Task: estimate the HSE06 on r2SCAN geometries result for a single interstitial Ni atom in a-Si₄O₅N₂ (mean of per-cell minimum-energy sites) (remark: not checked against measurements; a learned potential made the glass).
Answer: transition level above valence band (+2/+1) 1.14 eV, transition level above valence band (+1/0) 2.84 eV and transition level above valence band (0/-1) 3.10 eV

Q: What does HSE06 on r2SCAN geometries give for an extra Y atom in phosphosilicate glass with one P to eight Si (mean over cells' lowest sites) (remark: not checked against measurements; the glass is a bond-switching model)?
A: The transition level above valence band (+3/+1) is 2.40 eV and the transition level above valence band (+1/0) is 5.38 eV.